DFT results

compound, space group, case, theory, remark, result
Ge2TeS, P21/m, "neutral S vacancy, S-rich", r²SCAN, "Another defect let the crystal relax to a form that is 6 meV per atom lower, so the crystal is unstable at 0 K", unrelaxed formation energy 2.31 eV; change of net moment 0.0 μB
cubic MgO₂, -, "neutral V_Mg, Mg-rich limit", r²SCAN, -, unrelaxed formation energy 9.20 eV; change of net moment 2 μB
cubic Zn₄P₆ON₁₂, I-43m, "neutral V_O, O-rich limit", r²SCAN, -, unrelaxed formation energy 4.86 eV; change of net moment 0.0 μB
cubic Tm₃PbC, Pm-3m, "neutral V_C, C-rich limit", r²SCAN, -, unrelaxed formation energy 2.70 eV
monoclinic Sr₃P₃N₇, P2/c, "neutral V_P, 2f site (0.5, 0.13, 0.25), under P-rich conditions", r²SCAN, -, unrelaxed formation energy 12.09 eV; change of net moment 1 μB
trigonal Fr₃Bi₂Cl₉, P-3m1, "neutral V_Fr, 1a position, fractional coordinates 0, 0, 0, francium-rich environment", r2SCAN+rVV10, -, unrelaxed formation energy 5.59 eV
monoclinic InNbO₄, -, "neutral V_Nb, Nb-rich limit", r²SCAN, -, unrelaxed formation energy 18.80 eV; change of net moment 1 μB
hexagonal WNiP₂, P6₃/mmc, "neutral V_Ni, Ni-rich limit", r²SCAN, -, unrelaxed formation energy 1.17 eV; change of net moment 0.0 μB
tetragonal Lu₂Si₂O₇, P4₃2₁2, "neutral V_O, 4a position, fractional coordinates 0.18, 0.18, 0, oxygen-rich environment", r²SCAN, -, unrelaxed formation energy 6.64 eV; change of net moment 0.0 μB
trigonal CaAs₂O₆, P-31m, "neutral V_O, O-rich limit", r²SCAN, -, unrelaxed formation energy 4.58 eV; change of net moment 0.0 μB
monoclinic BaRh₂Si₂, P2₁/c, "neutral V_Si, Wyckoff position 4e at (0.44, 0.65, 0.68), Si-rich limit", r²SCAN, -, unrelaxed formation energy 3.41 eV; change of net moment 0.0 μB
rhombohedral Ti₂AlN, R3m, "neutral V_N, N-rich limit", r²SCAN, -, unrelaxed formation energy 5.06 eV; change of net moment 0.0 μB